Calculated properties

formula; symmetry; method; ρ_calc [g cm⁻³]; mean NN distance [Å]; a-axis lattice constant [Å]; unit cell dimension c [Å]; average distance from the Ca site to its 12 nearest neighbors [Å]
CaPbHfNbO₆; P4/nmm, #129; r2SCAN; 7.626; 2.169; 5.733; 8.143; 2.817